formula	space group	theory	ΔHf [eV/atom]
ZrHfZn4	F-43m	DFT (r2SCAN)	-0.3